Computed values

Calculations on the etch step (*O)2SiF2 + Cl2(g) → (*O)SiClF2 + *OCl (Cl2 breaking the Si-O back bond) on α-quartz SiO2(0001) with 9.7 F per nm² (1.44 nm² cell) with RPBE//r²SCAN+rVV10 (remark: not checked against measurements) yield an adsorption energy before reaction (negative if bound) of 0.14 eV, a reaction energy (from the separated reactants to the product) of 2.60 eV and a reaction energy (from the separated reactants to the product, at the best site found) of 2.71 eV.
Calculations on the reaction GeH3CH3(g) → GeH2CH3* + H* (dissociative adsorption) at the two atoms of one dimer (bare Ge and bare Ge) on otherwise hydrogen-covered germanium (001)-(2×1) surface (2.56 nm² cell) with r²SCAN+rVV10 (remark: not checked against measurements) yield an adsorption energy before reaction (negative if bound) of -0.53 eV and a reaction energy (from the separated reactants to the product) of -1.89 eV.
With RPBE//r²SCAN+rVV10, we obtain for the reaction SbH3(g) → SbH2* + H* (dissociative adsorption) at the two atoms of the upper terrace's last dimer (bare Si and bare Si) on otherwise H-terminated Si(001)-(2×1) with rebonded SB steps (4.73 nm² cell) (remark: not checked against measurements) an adsorption energy before reaction (negative if bound) of 0.03 eV and a reaction energy (from the separated reactants to the product) of -2.11 eV.